MS2 predicts that CdAlPTe (R3m) has a mean electron mass of 0.15 m_e.

SG4 predicts that Cu6SnMoS8 (F-43m) ([110]–[001] shear strain: +1.8%) has a mean electron mass of 0.18 m_e.

PBEsol+D3(BJ) predicts that C20F14N4 (P-1) (at 3 GPa) (remark: doubtful) has a mean electron mass of 3.35 m_e.

DFT-PBEsol predicts that Al5Ga3N8 (C222) (+1.5% uniaxial strain along [100], other dimensions held) has a mean electron mass of 0.33 m_e.

rVV10 predicts that digallium trisulfide (Ga2S3) (Cm) (+1.6% [001] uniaxial strain) has a mean electron mass of 0.29 m_e.

DFT-PBEsol gives SrLa2SnO6 (R-3) a mean electron mass of 0.48 m_e.

rVV10 predicts that XeC2O4F2 (C2/m) has a mean electron mass of 2.28 m_e.

SCAN+rVV10 gives C26H20N2O4Se4 (C2/c) a mean electron mass of 2.25 m_e.

DFT-PBEsol predicts that BiPTe2S4 (P1) has a mean electron mass of 1.31 m_e.

HSE06+D3 predicts that 1T-platinum disulphide ([11-20]–[0001] shear strain: +4.5%) (remark: doubtful) has a mean electron mass of 0.31 m_e.

DFT-PBEsol gives HgGa2SSe3 (P1) a mean electron mass of 0.12 m_e.

optB86b-vdW predicts that Al5PAs3Sb (Imm2) (in the unit cell of Ga5PAs3Sb) (remark: doubtful) has a mean electron mass of 0.36 m_e.

r²SCAN+D3(BJ) gives C5H8F4N2O (C2/c) (biaxial ε∥ = +0.75%, (001) plane) (remark: doubtful) a mean electron mass of 2.71 m_e.

r²SCAN+D3(BJ) gives Zr4SnS7Se3 (P3m1) a mean electron mass of 0.55 m_e.

MS-B86bl predicts that Bi2S2Se (Immm) has a mean electron mass of 0.17 m_e.

DFT-r2SCAN gives Al4As3Sb (R3m) (+2% uniaxial deformation along [0001], cell otherwise fixed) a mean electron mass of 0.33 m_e.

r²SCAN+rVV10 predicts that LiLuRhSb (F-43m) has a mean electron mass of 0.33 m_e.

GLLB-SC gives AuInGeSe2S2 (C2) (-1.6% uniaxial strain along [100]) a mean electron mass of 0.15 m_e.

DFT-PBEsol gives Sr2Pb2Mg2P2BiSb (Cm) (remark: doubtful) a mean electron mass of 0.39 m_e.

DFT-r2SCAN predicts that SiSe2 (I-42d) (at 6 GPa) has a mean electron mass of 0.37 m_e.

mBEEF predicts that NaClF (I4/mmm) (biaxial ε∥ = -1.6%, (110) plane) has a mean electron mass of 1.12 m_e.

HSE06+D3(BJ) predicts that bromoform (CHBr3) (P63) has a mean electron mass of 1.28 m_e.

Measurements on unstrained BP (zincblende, F-43m) find an electron mass of 0.67 m_e (300 K). rev-vdW-DF2 gives BP (P63/mmc) (-1.5% biaxial strain in the (0001) plane) a mean electron mass of 0.46 m_e.

DFT-r2SCAN predicts that Ag2CdZrSSe3 (Amm2) has a mean electron mass of 0.71 m_e.